DFT results

C2 In12 N3 P1 (P1) / HSE06 (remark: doubtful: it includes the strain energy of another functional's geometry) / enthalpy of mixing ΔH_mix from the C2/m end members In6CN2 and In6CP2: 23.65 meV/atom